r²SCAN+rVV10 run on HNEtMe adsorbed on bare W(110), coverage 0.88 × 10¹⁴ cm⁻², molecular state finished: deformation energy of the surface = 0.14 eV, deformation energy of the adsorbate = 0.11 eV, interaction energy of the deformed adsorbate and surface = -1.82 eV, nonlocal dispersion term of the adsorption energy = -0.45 eV
r²SCAN+rVV10 run on SiMe3(NHSiMe3) adsorbed on hydroxylated monoclinic ZrO2(-111), with 4.5 bridging OH per nm², coverage 0.75 × 10¹⁴ cm⁻², molecular state (remark: a bond of the surface opens) finished: deformation energy of the surface = 0.42 eV, deformation energy of the adsorbate = 0.65 eV, interaction energy of the deformed adsorbate and surface = -2.20 eV, nonlocal dispersion term of the adsorption energy = -0.72 eV
r²SCAN+rVV10 run on SiF4 adsorbed on Si(100)-(2×1), with one Cl on each dimer atom, coverage 0.85 per nm², intact finished: deformation energy of the surface = 0.00 eV, deformation energy of the adsorbate = 0.00 eV, interaction energy of the deformed adsorbate and surface = -0.18 eV, nonlocal dispersion term of the adsorption energy = -0.13 eV, zero-point energy change on adsorption = 0.01 eV, highest harmonic wavenumber of the adsorbate = 1025 cm-1
r²SCAN+rVV10 run on Sn(NMe2)4 adsorbed on bare Ge(100), with buckled dimers (p(2×2)), coverage 0.78 per nm², intact (remark: at best metastable, as a reacted form is lower in r2SCAN+rVV10) finished: deformation energy of the surface = 0.57 eV, deformation energy of the adsorbate = 1.19 eV, interaction energy of the deformed adsorbate and surface = -4.33 eV, nonlocal dispersion term of the adsorption energy = -0.91 eV